{"compound": "double perovskite NaBa₂O₆I", "method": "LDA", "formation energy [eV per atom]": -2.28}
{"compound": "Co6BSi2", "space_group": "P-62m", "method": "LDA", "remark": "doubtful", "formation energy [eV per atom]": -0.43}
{"compound": "Pt₃TeS₂Se₃", "space_group": "No. 8", "method": "rVV10", "formation energy [eV per atom]": -0.37}
{"compound": "AgRh₅Se₈", "space_group": "No. 216", "method": "r2SCAN", "formation energy [eV per atom]": -0.43}
{"compound": "Sc3Te2S2", "space_group": "C2/m", "method": "PET-OMat-S (machine-learned potential)", "formation energy [eV per atom]": -1.57}
{"compound": "CoPt₈", "space_group": "No. 139", "method": "PET-OMat-S (machine-learned potential)", "formation energy [eV per atom]": -0.05}
{"compound": "Ta3NbSn8", "space_group": "P422", "method": "PET-OMat-S (machine-learned potential)", "formation energy [eV per atom]": -0.03}
{"compound": "LaPd2GeSb", "space_group": "P4/nmm", "method": "PET-OMat-S (machine-learned potential)", "formation energy [eV per atom]": -0.90}
{"compound": "K₃GaH₆", "space_group": "No. 225", "method": "r2SCAN", "formation energy [eV per atom]": -0.17}
{"compound": "Ir₂NiGe₄", "space_group": "No. 12", "method": "MACE-MPA-0 (machine-learned potential)", "formation energy [eV per atom]": -0.25}
{"compound": "Fr₂NaFeCl₆", "space_group": "No. 225", "method": "PBEsol", "formation energy [eV per atom]": -1.52}
{"compound": "IrRh2", "space_group": "I41/amd", "method": "TM", "remark": "doubtful: it includes the strain energy of another functional's geometry", "formation energy [eV per atom]": -0.01}
{"compound": "CaPtSn", "space_group": "No. 189", "method": "r2SCAN", "formation energy [eV per atom]": -0.96}
{"compound": "Ba₂Pt₂Au₂BiAsSb₂", "space_group": "No. 6", "method": "LDA", "remark": "doubtful: it includes the strain energy of another functional's geometry", "formation energy [eV per atom]": -0.70}
{"compound": "Sr₂GaSiN", "space_group": "No. 11", "method": "SCAN", "remark": "doubtful: it includes the strain energy of another functional's geometry", "formation energy [eV per atom]": -0.68}
{"compound": "In₄AlAs₃Sb₂", "space_group": "No. 160", "method": "PET-OMat-S (machine-learned potential)", "formation energy [eV per atom]": -0.17}
{"compound": "Ni4AgAuSn8", "space_group": "C2/m", "method": "SOGGA11", "remark": "doubtful: it includes the strain energy of another functional's geometry", "formation energy [eV per atom]": -0.32}
{"compound": "CoNiCu", "space_group": "No. 99", "method": "HSE06", "remark": "doubtful: it includes the strain energy of another functional's geometry", "formation energy [eV per atom]": 0.04}
{"compound": "YScTaNbO₈", "space_group": "No. 3", "method": "LDA", "remark": "doubtful: it includes the strain energy of another functional's geometry", "formation energy [eV per atom]": -3.54}
{"compound": "Pb₄Cd₂Te₅Se", "space_group": "No. 12", "method": "r2SCAN", "formation energy [eV per atom]": -0.49}
{"compound": "monoclinic WO₃", "space_group": "No. 14", "method": "LDA", "remark": "doubtful: it includes the strain energy of another functional's geometry", "formation energy [eV per atom]": -2.62, "observed": "formation enthalpy -840 kJ/mol (yellow, 298 K)"}
{"compound": "SrGa₂O₄", "space_group": "No. 227", "method": "MACE-MPA-0 (machine-learned potential)", "formation energy [eV per atom]": -2.17}
{"compound": "RbTl₄AgO₂S", "space_group": "No. 123", "method": "MS0", "formation energy [eV per atom]": -0.37}
{"compound": "Sr₄Mn₃ReSi₄", "space_group": "No. 121", "method": "PET-OMat-S (machine-learned potential)", "formation energy [eV per atom]": -0.31}
{"compound": "ordered Hf₀.₇₅Zr₀.₂₅O₂", "space_group": "No. 6", "method": "rMS-RPBEl", "remark": "doubtful: it includes the strain energy of another functional's geometry", "formation energy [eV per atom]": -3.23}
{"compound": "Ca₂Ga₆SiGe", "space_group": "No. 38", "method": "PET-OMat-S (machine-learned potential)", "formation energy [eV per atom]": -0.28}
{"compound": "ordered Mo₁.₅W₁.₅Si", "space_group": "No. 155", "method": "WC", "formation energy [eV per atom]": -0.22}
{"compound": "Hf2Se", "space_group": "P63/mmc", "method": "HSE06", "remark": "doubtful: it includes the strain energy of another functional's geometry", "formation energy [eV per atom]": -0.96}
{"compound": "TiTaWAl", "space_group": "P4mm", "method": "LDA", "remark": "doubtful: it includes the strain energy of another functional's geometry", "formation energy [eV per atom]": -0.21}
{"compound": "InAl2NP2", "space_group": "Imm2", "method": "vdW-DF2", "remark": "doubtful: it includes the strain energy of another functional's geometry", "formation energy [eV per atom]": -0.68}
{"compound": "In3AlPSb3", "space_group": "R3m", "method": "WC", "formation energy [eV per atom]": -0.09}
{"compound": "GeO", "space_group": "Pca21", "method": "LDA", "remark": "doubtful: it includes the strain energy of another functional's geometry", "formation energy [eV per atom]": -1.36, "observed": "GeO (phase not stated): formation enthalpy -254.98 kJ/mol, or -1.3214 eV/atom (298 K)"}